Q: What does r2SCAN+rVV10 give for one He atom on free-standing monolayer 1H-MoSe2 with one Se vacancy in the upper face?
A: The ZPE correction to the energy of the transition state for passing through, relative to the free gas is 0.092 eV.